Calculated properties

At the GGA-PBE level, Pt6ZnSn (P4/mmm) shows a volume of 15.9 Å³/atom.
At the GGA-PBE level, Cu2NiO4 (Imma) shows a volume of 10.2 Å³/atom.
At the PBE+D4 level, Sb2OSe2 (P4/nmm) shows a volume of 22.2 Å³/atom.
According to GGA-PBEsol, LaPd2Ge2 (I4/mmm) has a volume of 19.0 Å³/atom.
At the DFT-LDA level, Ge2BiGaS5 (P3m1) (at 6 GPa) shows a volume of 18.2 Å³/atom.
According to vdW-DF2, BaAlPb (P-6m2) has a volume of 37.8 Å³/atom.
At the MACE-MPA-0 (machine-learned potential) level, LiCa2ReO6 (Fm-3m) shows a volume of 11.6 Å³/atom.
According to r²SCAN+D3(BJ), TiZrS4 (P-3m1) (+1.2% biaxial strain in the (0001) plane) has a volume of 21.3 Å³/atom.